Calculated properties

| Formula | Symmetry | System | Theory | Result |
|---|---|---|---|---|
| LaCoZn | P-62m | - | PBEsol | K0 83 GPa |
| MnB4 | - | thin film exposing the (010) face, thickness: approx. 11 Å | HISS | spin polarization near EF -5.94 %; maximum spin magnetic moment on a single atom 2.442 Bohr magnetons |